First-principles data

HSE06 (VASP, on a learned potential's structure, mesh: 2) predicts that Si migration along the Si³⁺–O–Si⁴⁺ bridge at the Si(110)/SiO$_{2}$ interface under -3.0% strain (model D, crossing 7, ∠Si–O–Si = 127°) has a defect formation energy relative to the atom in c-Si of 4.90 eV.